DFT results

Q: What does r²SCAN give for monoclinic AlAs3In4N2 (Cm)?
A: The mean distance d_avg of the 4 nearest atoms from the N site is 2.249 Å.

Q: What does PET-OMat-S (machine-learned potential) give for monoclinic Cd2CsNa2O4Rb (C2) (+2.4% biaxial strain in the (001) plane)?
A: The strain energy per atom is 4.544 meV/atom and the direction-averaged in-plane stress σip (positive for tension) is 1.518 GPa.

Task: estimate the HSE03 result for tetragonal Nb4W5 (I4/mmm) (+2.4% uniaxial strain along [110]).
Answer: density of states within about 0.2 eV of the Fermi energy 0.530 states/eV per atom

Task: estimate the MACE-MPA-0 (machine-learned potential) result for In2AlAs2Sb (P-3m1) (-1.5% biaxial strain in the (0001) plane).
Answer: strain energy per atom 2.439 meV/atom and direction-averaged in-plane stress σip (positive for tension) -1.112 GPa